Computed values

DFT (r2SCAN) predicts that an extra Pd atom in amorphous MoN (relaxed from the largest voids, mean over sites) (remark: this method missed its lab check; a learned potential made the glass; some hops end in hardly any well; an estimate, as the glass settled further at some sites; the glass settled further at some sites; single hops understate the barrier to diffusion) has a solution energy at the easiest hop's saddle (against bulk Pd) of 2.20 eV.
r2SCAN+rVV10 on rev-vdW-DF2 geometries predicts that an ordered monolayer of the carboxylic acid C7H5F9O2 (R-COOH → RCOO* + ½ H2, R = 1H,1H,2H,2H-perfluorohexyl) on pristine (110) facet of W (Γ = 2.36 molecules nm⁻², 1/cell) (remark: not checked against measurements) has a work function of the uncoated surface of 5.01 eV.
RPBE//rev-vdW-DF2 predicts that dissociation of adsorbed CH$_3$CH(CH$_3$)N into CH$_3$C(CH$_3$)N* and H* on Al-terminated Ni$_2$Al$_3$(10-11) has an activation barrier from the adsorbed reactant of 0.56 eV.
HSE06-D3(BJ) on r2SCAN+rVV10 geometries gives one Ne atom on free-standing monolayer 1H-MoS2 with a vacancy of one Mo and all its six S neighbours (at the top of the permeation barrier) a net spin moment of 4 μB, a size of the largest atomic moment that opposes the main one (in its PAW sphere) of 0.56 μB, a size of the largest atomic moment (in its PAW sphere) of 1.20 μB and a calculated gap between the filled and empty levels at Γ (in a periodic sheet of 74 atoms) of 0.82 eV.
HSE06-D3(BJ)//r2SCAN+rVV10 predicts that the etch step (*N)3SiF + HF(g) → (*N)2SiF2 + *NH (HF breaking the Si-N back bond, with a neighbouring group of the surface as the proton's relay) on a-Si$_3$N$_4$ with 4.3 NH$_2$/nm² and 4.3 NH/nm² (reacting Si: initial d(Si-F) = 1.61 Å, d(Si-N) = 1.74, 1.74, 1.75 Å, 1.74 Å bond broken, 1.16 nm² supercell) (remark: r2SCAN+rVV10 missed its lab check on barriers; a higher saddle may lie on the way; a proton is already shared or passed in the adsorbed state; its edge-sharing tetrahedra may be unusually reactive; one patch of a glass that a learned potential made; one site of one small amorphous model; the saddle covers only a later part of the step; the surface is metastable, as it has a lower form) has an activation barrier (from the adsorbed state) of 1.99 eV.
ωB97M-V/SMD//B3LYP-D4 gives the fifth transition state in the aqueous cleavage of the Si-N bond of Si(NH2)2(OH)-N(SiH3)2 (a cluster model of silicon nitride) by F⁻ with NH4⁺ (3 further explicit waters, etchant at 1 mol/L, its parts already together, associative path; at this point: Si-N breaks) a Si-N Wiberg bond order (bond to the leaving group) of 0.18, an intrinsic atomic orbital charge on the central Si of 1.82 e and an intrinsic atomic orbital charge on the leaving N of -1.15 e.
RPBE on rescaled r2SCAN geometries gives Br$_{\mathrm{i}}$ in AlOs (Pm-3m, #221) (p(HBr) = p(H$_2$) = 1 bar, assuming no compound formation) (remark: not checked against measurements; the small cell strains the interstitial, raising its energy) a log10 of the solubility in Br atoms per host atom (100 °C) of -123.2, a log10 of the solubility in Br atoms per host atom (400 °C) of -70.7 and a log10 of the solubility in Br atoms per host atom (800 °C) of -46.3.
ωB97M-V/SMD//B3LYP-D4 gives the intermediate minimum on the reaction profile for Ge–Si scission by the F⁻ anion in the water-solvated SiGe model cluster GeH$_2$(SiH$_3$)-SiH$_3$ (1 further explicit water, etchant at 1 mol/L, direct path with no adduct; at this point: with the bond broken and a new group on the center) an intrinsic atomic orbital charge on the central Ge of 0.69 e and an intrinsic atomic orbital charge on the leaving Si of -0.29 e.
hybrid DFT (HSE06) predicts that the H$_{\mathrm{i}}$-Sn$_{\mathrm{Hf}}$ complex in monoclinic hafnium oxide (P2$_1$/c, #14) (net magnetization 0 μB (q = -1), 1 μB (q = -2), metastable geometry for q = -2) (remark: one charge is never the lowest (negative U); the pair isn't bound at some charges; such values missed their lab check) has a relaxation energy (charge -1, from the geometry of charge -2) of 1.33 eV, a Huang Rhys factor (charge -1, from the geometry of charge -2) of 25, an effective phonon energy (charge -1, along the -1/-2 configuration coordinate) of 48 meV and an effective phonon energy (charge -2, along the -1/-2 configuration coordinate) of 40 meV.
HSE06 ΔSCF on r2SCAN geometries predicts that C on O's site next to La on Zr's site in HfZrO4 (Pc) (polar orthorhombic phase, Hf and Zr in alternate (001) planes, charge -1, on the O site with 2 Hf at 2.13 to 2.25 Å and 2 Zr at 2.13 to 2.26 Å, atom: O with 1 Hf at 2.02 Å, 1 Zr at 2.06 Å and 1 La at 2.29 Å, 2.3 Å from the defect) (remark: such values missed their lab check) has a core-level O 1s binding-energy shift (relative to the same site in the perfect crystal) of -0.55 eV and a core-level O 1s binding-energy shift (relative to the mean over O's sites in the perfect crystal) of -0.78 eV.
DFT (r2SCAN) gives an In atom (bonded to 6 O at 2.10 to 2.39 Å) in amorphous oxide with a metal composition of In:Ga:Zn = 1:2:1 (defect-free, melt-quenched sample 8) (remark: such values missed their lab check, which had only other elements; a learned potential made the glass) a quadrupole coupling C_Q of ¹¹⁵In of -117 MHz and a field-gradient asymmetry η of 0.67.
RPBE//rev-vdW-DF2 gives the reaction Rh(EtCp)(cod)* + O* → Rh(cyclo[CH2CH2CHCHCH2CHCHCH])(EtCp)* + OH* on Rh(211) precovered with 7.9 O per nm² (1.78 nm² cell, cod: 1,5-cyclooctadiene) (remark: the layer rearranges into a higher form than its reference, and a lower one may exist) an activation barrier from the separately adsorbed reactants of 2.57 eV.
CCSD(T)//ωB97X-D3(BJ) predicts that the gas-phase dissociation BMe2(OPh) → BMe(OPh) + CH3 (remark: not checked against measurements) has a bond dissociation energy at 0 K of 4.44 eV.
PBEsol on HSE06 geometries predicts that Ti on Zr's site next to interstitial O in monoclinic ZrO2 (P21/c) (charge -1, spin 1/2, about C1 symmetry, nucleus: Ti with 7 O at 1.84 to 2.61 Å, part of the defect, 3.64 Å from the atom with the most spin) (remark: this charge is never the stable one) has a net spin on the atom (in its Voronoi cell) of -0.001 electrons.
DFT (r2SCAN) gives a Ga atom (bonded to 5 O; 3.22 Å from the defect) at interstitial H (charge -1; as a hydroxyl; nearest metals Ga at 2.5 Å, Ga at 2.5 Å, Ga at 2.7 Å, Ga at 3.2 Å and Ga at 3.2 Å) in amorphous Ga2O3 (remark: not checked against measurements; a learned potential made the glass; metals trap two of the electrons; without the cell's charged background, about 0.2 eV higher per unit of positive charge; with the core hole its sign may differ) an initial-state Ga 1s binding-energy shift (relative to its element's mean in the defect-free film) of -0.24 eV and an initial-state Ga 1s binding-energy shift (relative to the same atom without the defect) of 0.04 eV.
PBEsol on HSE06 geometries gives the Si$_{\mathrm{Al}}$-C$_{\mathrm{O}}$ complex in corundum (alumina) (charge 0, spin 1/2, about C1 symmetry, nucleus: Al with 5 O at 1.87 to 2.05 Å and 1 C at 2.04 Å, 2.04 Å from the atom with the most spin) a quadrupole coupling eQVzz/h of ²⁷Al of -6.05 MHz and a net spin on the atom (in its Voronoi cell) of 0.036 electrons.
hybrid DFT (HSE06) predicts that Ni on Ga's site in wurtzite GaN (P63mc) (charge -1, 2 unpaired electrons) (remark: from a small supercell, whose images affect the defect strongly) has a distance from Ni to N (the 2 nearest N) of 2.00 Å, a stretching force constant between Ni and N (the 2 nearest N) of 6.4 eV/Å², a distance from Ni to N (the 3rd nearest N) of 2.02 Å, a stretching force constant between Ni and N (the 3rd nearest N) of 4.4 eV/Å², a distance from Ni to N (the 4th nearest N) of 2.02 Å and a stretching force constant between Ni and N (the 4th nearest N) of 5.8 eV/Å².
r2SCAN+rVV10 predicts that a shorted metal-ferroelectric-metal structure of Pca2_1 HfO$_2$(001) with W(110) as top and bottom electrodes (8 cation planes thick, bcc W strained to fit the film, abrupt single-domain model, polarization counted from cubic fluorite, with 1/2 O added and 1/2 H added for each outermost cation at its top interface, polarized toward the top interface, at the interface that the polarization points away from) (remark: not checked against measurements) has a distance from the film's outermost cations to the electrode's first plane of 2.79 Å, a buckling of the electrode's first plane of 0.24 Å, a Bader charge of the nearer half of the electrode of 3.22 e/nm², a mean Bader charge of the film's outermost O of -1.26 e and a greatest height of the film's O beyond its outermost cations of 1.48 Å.
hybrid DFT (HSE06) predicts that diffusion of Ga-site Hf via Ga vacancies in zinc-blende gallium arsenide (F-43m, #216) (path: the lowest for long-range travel, charge -2) (remark: a rival form or path lies close; the same calculation in r2SCAN missed its lab check) has a migration volume (positive if pressure raises the barrier) of 1.6 Å³, a slope of the migration barrier with tensile biaxial strain in the (001) plane (minimum over orientations) of -56 meV/%, a slope of the migration barrier with tensile biaxial strain in the (001) plane (maximum over orientations) of 46 meV/%, a slope of the migration barrier with tensile strain under uniaxial stress along [110] (minimum over orientations) of -38 meV/% and a slope of the migration barrier with tensile strain under uniaxial stress along [110] (maximum over orientations) of 47 meV/%.
rev-vdW-DF2 gives B/Ni(100) (ferromagnetic) (1.8 B/nm², most stable site) a largest displacement of a host atom of 0.13 Å and a strain energy of the host lattice of 0.20 eV.
hybrid DFT (HSE06) gives Mg on C's site next to N on C's site in C (Fd-3m) (in its lowest form at each charge) a lowest principal value of the elastic dipole (positive if it expands the crystal) (charge -1, Fermi level at the valence band top) of 28.8 eV, a middle principal value of the elastic dipole (positive if it expands the crystal) (charge -1, Fermi level at the valence band top) of 29.7 eV and a highest principal value of the elastic dipole (positive if it expands the crystal) (charge -1, Fermi level at the valence band top) of 29.7 eV.
PBEsol ΔSCF on r2SCAN+rVV10 geometries gives a C atom (bonded to H and 2 C; one of 4 alike) of intact adsorbed benzotriazole on clean C54-TiSi$_2$(001) (surface concentration Γ = 0.64 nm⁻²) (remark: not checked against measurements; the thin slab distorts; the surface is metastable, as it has a lower form) a core-level C 1s binding-energy shift (relative to C bonded to H and 2 C in gaseous benzotriazole, a mean over 4 such atoms, after adding the adsorbate-free surface's work function) of -2.02 eV.
r2SCAN+rVV10 predicts that a reconstructed α-cristobalite SiO$_2$(101) with NH$_2$, after adsorbing 2.5 HCl per nm² (1.63 nm² surface cell) (remark: the surface is metastable, as it has a lower form) has a mean Bader charge (added Cl held by hydrogen bonds alone) of -0.77 e.
RPBE//rev-vdW-DF2 predicts that the reaction Si2H6* → 2 SiH3* on Si-terminated NbSi2(10-12) precovered with 9.1 Cl per nm² (1.53 nm² cell) (remark: the surface itself rearranges; the layer rearranges into a lower form than its reference; an adsorbed state may be short-lived; it may split as it lands; the layer has a lower arrangement that the search missed; counts from the reactant's rearranged layer; the top may be too high, as its layer is in a higher form than the reactant's; the search may have missed a lower arrangement of the layer; may include a further rebuilding of the surface; getting through the layer probably has a higher barrier; only an estimate, as no saddle converged; the reactant is unbound in this method, so this means little) has an activation barrier from the adsorbed reactant of 2.56 eV.
B3LYP-D4/C-PCM predicts that the second intermediate in the aqueous cleavage of the Si-Si bond of SiF3-Si(SiH3)2GeH3 (a cluster model of SiGe) by HF2⁻ (3 further explicit waters, etchant at 1 mol/L, associative path; at this point: adduct) has a Si-Si distance (bond to the leaving group) of 2.412 Å.
DFT (r2SCAN) gives the (01-12) surface of AlN (aluminum nitride) (P6$_3$mc, #186) (wurtzite phase, slab thickness 18.3 Å, stepped cut, in-plane cell vectors of 6.21 and 7.96 Å at 67° to each other, N at a depth of 0.28 Å from the outermost atom on one face) (remark: may depend on the slab's thickness) a Bader charge of -2.31 e and a shortest N-Al distance of 1.754 Å.
hybrid DFT (HSE06) gives the Mg$_{\mathrm{Si}}$-Be$_{\mathrm{Si}}$ complex in 4H-silicon carbide (4H polytype, charge -1, spin 1/2, on the hexagonal site of Si and the hexagonal site of Si, about C1 symmetry, nucleus: C with 3 Si at 1.83 to 1.85 Å and 1 Mg at 2.12 Å, 3.38 Å from the atom with the most spin) (remark: may be spin-contaminated) a principal ¹³C hyperfine value (smallest in size) of 7.49 MHz, a principal ¹³C hyperfine value (middle in size) of 8.67 MHz, a principal ¹³C hyperfine value (largest in size) of 50.0 MHz and a core-polarization part of the isotropic ¹³C hyperfine coupling of -16.4 MHz.
rev-vdW-DF2 gives an ordered monolayer of the phosphonic acid C12H27O3P (R-PO(OH)2 → RPO3* + H2, R = dodecyl) on pristine (111) facet of Al (Γ = 3.63 molecules nm⁻², 1/cell) (remark: this kind of calculation missed its lab check; such changes were mostly too negative; a thicker slab binds a little more weakly) a change in work function on coating of -1.17 eV.
r2SCAN+rVV10 predicts that the etch step *Ta + *OH + HF(g) → *Ta-F + H2O(g) (HF turning OH into H2O) on amorphous Ta2O5 with 4.7 OH per nm² (at a site with one Ta that starts bonded to O at 1.90, O at 1.90, O at 1.90, O at 2.04, O at 2.09 and O at 2.10 Å, 1.27 nm² cell) (remark: one patch of a glass that a learned potential made; the surface is metastable, as it has a lower form) has a zero-point correction to the reaction energy (from the separated reactants to the separated products) of 0.07 eV.
PBEsol on r2SCAN geometries gives K diffusion via vacancies in AlTi$_2$N (P6$_3$/mmc, #194) (replacing aluminum, with an aluminum-site vacancy as its partner) (remark: not checked against measurements) a solute-vacancy binding energy (positive if they attract) of 0.71 eV.
r2SCAN-D4//ωB97X-D3(BJ) gives the entrance-channel complex of the gas-phase Mo(C$_6$H$_6$)(CO)$_2$ + HCl → MoH(C$_6$H$_6$)Cl(CO)$_2$ oxidative addition (multiplicity = 1) (remark: not checked against measurements) an enthalpy at 298 K relative to the separated reactants of -61.3 kJ/mol.
DFT (r2SCAN) predicts that tetragonal Hf$_{0.5}$Zr$_{0.5}$O$_2$:Al,Mo (P42/nmc, 12.5% Al and 6.25% Mo relative to all cations) (fully relaxed Hf$_{13}$Zr$_{13}$Al$_4$Mo$_2$O$_{64}$ supercell, one special quasi-random structure) (remark: not checked against measurements; the tetragonal cell is distorted, and is tetragonal only on average) has a mean optical permittivity of 4.83.